First-principles data

Crystal	Case	Functional	Remark	Result
hydroxylated monoclinic HfO2(001), with 7.6 bridging OH per nm²	C atom (bonded to H and 2 O) of intact adsorbed HCOOH, coverage 0.95 per nm²	r²SCAN on r²SCAN+rVV10 geometries	at best metastable, as a reacted form is lower; less sure, as electrons probably drifted into a level that the hole pulls down	Bader charge on C in the core-hole state, including the charge of the hole 0.55 e; adsorbate Bader electron gain in the core-hole state (overstates charge transfer) 0.37
OH-terminated α-cristobalite SiO2(101) bearing 4.9 single Si–OH groups per square nanometer	C atom (in a molecule with no bond to the surface; bonded to 3 H and C; one of 3 alike) of intact adsorbed B(OEt)3, surface coverage 0.61 nm⁻²	r²SCAN on r²SCAN+rVV10 geometries	-	Bader effective charge of carbon in the ground state 0.02 e; Bader charge on C in the core-hole state, including the charge of the hole -1.13 e; adsorbate Bader electron gain in the core-hole state (overstates charge transfer) 0.05; peak-to-peak variation of the initial-state carbon 1s shift among like atoms 0.09 eV